LDA gives SrTiO<sub>2</sub>Se (Pmm2) a theoretical direct gap E<sub>g</sub>,dir of 1.085 eV.
r2SCAN gives BaSrZr<sub>2</sub>O<sub>6</sub> (P4/mmm) a theoretical direct gap E<sub>g</sub>,dir of 4.082 eV.
r2SCAN predicts that La2YAl3O9 (Cmmm) has a theoretical direct gap E<sub>g</sub>,dir of 4.015 eV.
GW (G0W0@PBE) predicts that cubic PbTiO<sub>3</sub> (started as Pmmm) has a theoretical direct gap E<sub>g</sub>,dir of 2.838 eV.
HSE06@PBE gives Hf<sub>2</sub>SiGeO<sub>8</sub> (Pmmm) a theoretical direct gap E<sub>g</sub>,dir of 3.489 eV.
mBJ predicts that HgZn<sub>3</sub>S<sub>4</sub> (P3m1) has a theoretical direct gap E<sub>g</sub>,dir of 1.909 eV.
HSE06 gives ScAlN<sub>2</sub> (P-6m2) a theoretical direct gap E<sub>g</sub>,dir of 2.925 eV.
GW (G0W0@PBEsol) predicts that SnSiO<sub>4</sub> (Cmmm) (-3% biaxial strain in the (001) plane) has a theoretical direct gap E<sub>g</sub>,dir of 4.768 eV.